First-principles data

At the PBE0-D3(BJ)//ωB97X-D3(BJ) level, the gas-phase dissociative electron attachment e⁻ + Hf(NH2)2(NMe2)2 → Hf(NH2)2(NMe2)⁻ + NMe2 (remark: not checked against measurements) shows a thermochemical threshold at 0 K of 3.73 eV.
According to harmonic transition-state theory on r2SCAN+rVV10//rev-vdW-DF2, decomposition of adsorbed CCHCHCHCC to adsorbed CCHCHCHC and adsorbed atomic carbon on the Rh(211) surface (remark: the same calculation in rev-vdW-DF2 missed its lab check on barriers; the slab's lower magnetic state isn't used) has a log10 k_fwd (s⁻¹) at 200 °C of 0.1, a log10 k_fwd (s⁻¹) at 300 °C of 2.5, a log10 k_fwd (s⁻¹) at 400 °C of 4.1 and a log10 of the reverse reaction rate per site in s⁻¹ at unit coverages and 300 °C of -4.6.